Simulation summary

compound, symmetry, functional, remark, mixing enthalpy with respect to P4/mmm WRhNi2 and P4/mmm NbRhNi2 [meV/atom]
NbW3Rh4Ni8, "I4/mmm, No. 139", WC, doubtful: it includes the strain energy of another functional's geometry, 2.886